Computed values

formula; case; theory; remark; shortest O-Al bond distance [Å]; distance from O to its farthest bonded Al neighbor [Å]; bond length between surface O and adsorbate Si [Å]; H···A hydrogen-bond length (accepted from O) [Å]
hydroxylated α-Al2O3(0001) (15.3 bridging OH/nm²); "surface O atom (bonded to 2 Al, and to Si of the adsorbate; accepting an H bond from O; 0.1 Å above the adsorbate-free surface's top heavy atom) beside the adsorbed product of the step O-H* + SiH(NMe2)3 → O-SiH(NMe2)2* + HNMe2, adsorbate coverage of 0.73 per nm²"; r²SCAN+rVV10; the product may have lower forms; 1.85; 2.04; 1.63; 2.21